First-principles data

* an O vacancy with added 2 H near the interface of Al2O3 on Al0.25Ga0.75N(0001), 0.8 Å into the amorphous Al2O3 from interface 1, the Ga face, (0001), of Al0.25Ga0.75N against Al2O3: DFT-HSE06 (remark: one site in one model; this method missed its lab check) Fermi level position above the Al0.25Ga0.75N VBM where the stable charge state changes between +2 and 0 2.47 eV
* Ga_Si near the interface of the Si3N4-capped polar faces of Al0.25Ga0.75N, interface 1, a-Si3N4 on the metal face of Al0.25Ga0.75N(0001), 5.6 Å into the Si3N4, site coordinated by 4 N: HISS (remark: one site in one model; includes a wider rearrangement of the stack; involves a charge at which the stack's own anions bond to each other; the same calculation in HSE06 missed its lab check) Fermi level position above the Al0.25Ga0.75N VBM where the stable charge state changes between +1 and 0 1.46 eV